DFT results

r2SCAN+rVV10 run on BiAsSe [Pnma] finished: calculated E_gap = 0.00 eV
HSE06 hybrid DFT run on Ca₆GeO₈ [Fm3̄m] finished: calculated E_gap = 4.36 eV
HSE06 hybrid DFT run on Sc₃AsSe₃ [Pm3̄m] finished: calculated E_gap = 0.21 eV
HSE06 hybrid DFT run on Ca₃O(CO₄) [I4/mcm] finished: calculated E_gap = 6.58 eV
HSE06 hybrid DFT run on Rb2BeSiTe2Se2 [Cc] finished: calculated E_gap = 2.48 eV
HSE06 hybrid DFT run on Ba₂CdHfO₅ [Pmm2] finished: calculated E_gap = 2.94 eV
HSE06 hybrid DFT run on BaMg₃Ga₂Ge₂O₁₀Cl₂ [P1̄] finished: calculated E_gap = 5.63 eV
r2SCAN+U+rVV10 run on LiNi4CrO6 [C2/m] finished: calculated E_gap = 3.17 eV
HSE06 hybrid DFT run on chalcopyrite GaAs₀.₅P₀.₅ finished: calculated E_gap = 2.05 eV; vs experiment: GaAs0.5P0.5 (alloy, F-43m): band gap 2.05 eV
r2SCAN+rVV10 run on TaW2In [P4/nmm] finished: calculated E_gap = 0.00 eV
HSE06 hybrid DFT run on Mg₃Mn₂(CN₂)₅ [C2/m] finished: calculated E_gap = 3.80 eV
r2SCAN meta-GGA run on (NH4)3KSn4F12 [P1] finished: calculated E_gap = 4.11 eV